Computed values

Within PET-OMAD-S (machine-learned potential), Al2SbBi [P-4m2] is found to have a bulk modulus B_0 of 47 GPa.
AlCd3Pt4 [I4/mmm, tetragonal] (in the Pt4Zn3Al lattice) was studied in r2SCAN meta-GGA, where its bulk modulus B_0 equals 337 GPa.
Cu5Ru3Nb8 [P4mm, tetragonal] was studied in r2SCAN meta-GGA, where its bulk modulus B_0 equals 199 GPa.
Li [I4/mmm, tetragonal] was studied in HSE06 hybrid DFT, where its bulk modulus B_0 equals 13 GPa. Experiment gives Li (phase not stated) a bulk modulus of 11.6 GPa (measurement temperature between 1 and 300 K).
Within r2SCAN meta-GGA, In2Rh [Fm-3m, cubic] is found to have a bulk modulus B_0 of 107 GPa.
CdSr2H6 [P-3m1, trigonal] was studied in r2SCAN meta-GGA, where its bulk modulus B_0 equals 49 GPa.
Within SevenNet-0+D3(BJ) (machine-learned potential), C10Br8 [P21/c, monoclinic] is found to have a bulk modulus B_0 of 10 GPa.
Within MACE-MPA-0 (machine-learned potential), Cu2MnMgN [P4/mmm, tetragonal] (remark: not the ground state) is found to have a bulk modulus B_0 of 111 GPa.
Au2VZr3 [Cm, monoclinic] was studied in PET-MAD-S 1.6 (machine-learned potential) (remark: doubtful: it relaxed to a cell whose proportions differ from the given one's by over 8%), where its bulk modulus B_0 equals 114 GPa.
Ag2ZnSiS2Te2 [Pm] was studied in PET-MAD-S 1.6 (machine-learned potential), where its bulk modulus B_0 equals 49 GPa.
Mo5MgTe8 [F-43m, cubic] was studied in DFT (PBEsol), where its bulk modulus B_0 equals 88 GPa.
Al2Ga4As3Sb3 [P3m1, trigonal] was studied in SG4, where its bulk modulus B_0 equals 60 GPa.